Computed values

gas-phase ligand exchange between Zn(C2H5)2 and BH3 to form ZnH(C2H5) and BH2CH2CH3 was studied in PBE0-D3(BJ)//ωB97X-D3(BJ) (remark: not checked against measurements), where its Δ_rH(298 K) equals -43.3 kJ/mol.
A free-standing 0.73 nm thick (110) film of Co (Fm-3m) (6 atomic layers) was studied in r2SCAN on rescaled PBEsol geometries, where its density of states at the Fermi level equals 0.918 states/(eV atom).